Computed values

kesterite-type Cu2ZnSnS4, tellurium dopant on a zinc site (Te_Zn), 1 out of 4 / PET-OMat-S (machine-learned potential) / energy of substitution: 3.25 eV
spinel Mg2VO4 / AM05 / D(E) averaged from about 0.4 eV below to about 0.4 eV above EF: 0.371 states/eV per atom / spin polarisation in the vicinity of the Fermi level: 99.55 % / largest on-site spin moment: 0.952 Bohr magnetons
Al2 N6 Nb1 W3 (R3), carbon dopant on a nitrogen site (C_N) (site 3 of 4), x_C = 16.7% / DFT-HSE06 / D(E) averaged from about 0.4 eV below to about 0.4 eV above EF: 0.220 states/eV per atom
InGaB2As3Sb (P1) / OFR2 / reflectance (589 nm): 40.71 % / refractive index n (λ = 589 nm): 4.337 / imaginary part of the refractive index at 589 nm: 0.881 / refractive index n (λ = 193 nm): 1.161 / imaginary part of the refractive index at 193 nm: 2.640
Ag4 Al1 B2 Ga1 S8 (C2) / rSCAN (remark: doubtful: it includes the strain energy of another functional's geometry) / formation energy referenced to the I-4 phases of Ag2GaBS4 and Ag2AlBS4: -0.003 meV per atom
Fe1 Rb1 S2 (Immm), magnesium dopant on an iron site (Mg_Fe), 1 out of 8 / DSH / theoretical largest gap near EF: 2.696 eV / theoretical energy gap between occupied and unoccupied states: 0.618 eV / cell spin magnetic moment: 4 Bohr magnetons / largest on-site spin moment: 4.135 Bohr magnetons
Fe1 Ir2 Ti3 (P4/mmm), (101) surface, 8.4-Å-thick slab / PET-OMat-S (machine-learned potential) / surface energy σ: 2.35 J/m²
C3 N1 Se4 Y8 (R-3m) / DFT-PBEsol / bulk elastic modulus: 109 GPa
Mo4 Nb5 Ru1 (P4/mmm), (110) surface, 9.0-Å-thick slab / DFT-PBEsol / surface energy σ: 2.79 J/m²
Al4 Ga4 Se7 Te1 (P3m1), zinc dopant on a gallium site (Zn_Ga) (site 2 of 4), 1 out of 16 / DFT (LDA) (remark: doubtful: it includes the strain energy of another functional's geometry) / energy of substitution: 0.78 eV
La1 Pd4 Sn2 (P42/mnm), (100) surface, 8.0-Å-thick slab / MS0 (remark: doubtful: it includes the strain energy of another functional's geometry) / surface energy σ: 1.10 J/m²
MnPdP (P4/nmm), (100) surface, 7.3 Å film / HSE12s / spin polarisation in the vicinity of the Fermi level: 7.96 % / largest on-site spin moment: 4.286 Bohr magnetons
LiNbO3-type ZnSnO3 / DFT (LDA) / ΔHf: -1.93 eV atom⁻¹
Co2Cu5 (C2/m), (001) surface, 7.6 Å film / vdW-DF-cx (remark: doubtful: it includes the strain energy of another functional's geometry) / surface energy σ: 3.37 J/m²
perovskite SrFeO3, rhodium dopant on a strontium site (Rh_Sr), 1 out of 7 / DFT-r2SCAN (remark: doubtful: the result may have an error that comes from the set-up or the analysis) / average bond length at the dopant site (12 nearest neighbors): 2.650 Å
WMoSe3Te (P-3m1), Sb substituting for Te, 1 in 8 / HSE06+D3(BJ) (remark: doubtful: it includes the strain energy of another functional's geometry) / energy of substitution: 1.33 eV
Hf1 Se3 Te1 Ti1 (P21/m), neutral copper in an interstitial position (Cu_i), 24-atom supercell, referenced to the pure elements / HSE06+D3(BJ) (remark: doubtful: it includes the strain energy of another functional's geometry) / formation energy: 0.15 eV
Al1 Fe1 Mn1 (P4/nmm), (100) surface, 4.2-Å-thick slab / DFT-PBEsol / E_vac − EF: 3.92 eV
MnFe2Ni2 (R-3m) / MEAM (force field) (remark: without LO-TO splitting) / highest-frequency Γ mode without LO–TO splitting: 282 cm^-1
Cu1 Eu1 Sb1 (P63/mmc), neutral antimony interstitial (Sb_i), 24-atom supercell / DFT-PBEsol (remark: doubtful: the average over energy may be far from the value at the Fermi level itself, and can even change the other way) / D(E) averaged from about 0.4 eV below to about 0.4 eV above EF: 2.302 states/eV per atom / spin polarisation in the vicinity of the Fermi level: 91.70 %
Co1 W2 (I4/mcm) / DFT-HSE06 (remark: doubtful: it includes the strain energy of another functional's geometry) / ΔHf: 0.32 eV atom⁻¹
C1 Mn2 Sc2 Si2 (I4/mmm), (100) surface, 9.4-Å-thick slab / DFT-PBEsol / E_vac − EF: 4.01 eV
Ag2 Ge1 Hg1 Se2 Te2 (C2), sodium dopant on a silver site (Na_Ag), 1 out of 8 / HISS / theoretical largest gap near EF: 0.886 eV / theoretical energy gap between occupied and unoccupied states: 0.886 eV
Mn1 Mo1 V6 (Cmmm) / SevenNet-0 (machine-learned potential) / ΔHf: -0.09 eV atom⁻¹
Bi1 Ru1 Sc2 (P4/mmm), manganese dopant on a scandium site (Mn_Sc), 1 out of 16 / DFT-HSE06 / D(E) averaged from about 0.4 eV below to about 0.4 eV above EF: 0.252 states/eV per atom / spin polarisation in the vicinity of the Fermi level: 2.19 % / cell spin magnetic moment: 4.896 Bohr magnetons / largest on-site spin moment: 4.444 Bohr magnetons
Cd1 Hg1 Se4 Zn2 (P-42m), neutral cadmium interstitial (Cd_i), 32-atom supercell / DFT-PBEsol / largest displacement of a host atom: 2.848 Å
Al1 Ga1 S1 Se2 (Cc) / B3LYP / theoretical VBM–CBM gap: 3.56 eV
Cd1 Cl6 Sb1 Tl1 (P312), (11-20) surface, 6.8-Å-thick slab / DFT-r2SCAN / electron affinity (EA): 3.43 eV
Mg4 Mn1 Pd5 (P4/mmm), (110) surface, 8.5-Å-thick slab / DFT-PBEsol (remark: not the ground state) / spin polarisation in the vicinity of the Fermi level: -13.09 % / largest on-site spin moment: 4.117 Bohr magnetons
Hf2InC (R3m), (11-20) surface, 9.8 Å film / DFT-r2SCAN / E_vac − EF: 3.38 eV
CaTl2Br4 (C2/m), (100) surface, 18.3 Å film / r2SCAN-L / ionization potential: 6.22 eV
Br5 P1 Rb2 (I4mm), (100) surface, 11.6-Å-thick slab / WC / ionization potential: 5.61 eV